DFT results

Crystal	Symmetry	Method	Formation energy per atom [eV per atom]	measured
orthorhombic Ca2PaPuO8	Cmmm, no. 65	r²SCAN	-3.17	-
Mn2Ni3Ga	P-3m1	r²SCAN	-0.34	-
orthorhombic Ba4AgAu2	Pnma, no. 62	r²SCAN	-0.52	-
tetragonal Mg7Au2In	I4/mmm, no. 139	r²SCAN	-0.35	-
LaNiRhSn2	P4/nmm	r²SCAN	-0.71	-
orthorhombic MnGa2MoO8	Cmmm, no. 65	r2SCAN+U	-1.94	-
hexagonal La3Rh2In4	P-6, no. 174	r²SCAN	-0.77	-
V5Al8	Fmm2	r²SCAN	-0.30	V5Al8 (I-43m): formation enthalpy -293 kJ/mol (298 K)
monoclinic FrCoTaO2F4	C2, no. 5	r2SCAN+U	-2.96	-
rhombohedral Fe6CoPt12	R-3, no. 148	r²SCAN	-0.26	-
rhombohedral Rb4Pu3ZrSe8	R-3m, no. 166	r2SCAN+rVV10	-1.75	-
tetragonal Y4RhZn3	P4/mmm, no. 123	r²SCAN	-0.51	-